Q: What does HSE06 give for Hf5Si (R32) (remark: without LO-TO splitting)?
A: The highest Γ-point phonon frequency is 319 cm^-1.

Task: estimate the MACE-MPA-0 (machine-learned potential) result for monoclinic Cs2CN2 (No. 12) (remark: without LO-TO splitting).
Answer: highest Γ-point phonon frequency 1993 cm^-1

Task: estimate the SevenNet-l3i5 (machine-learned potential) result for inverse Heusler Ti2CoSi (keeping the Ti2CoGa lattice) (remark: without LO-TO splitting).
Answer: highest Γ-point phonon frequency 324 cm^-1

Task: estimate the PBEsol result for In2GaNSb2 (P3m1) (remark: without LO-TO splitting).
Answer: highest Γ-point phonon frequency 514 cm^-1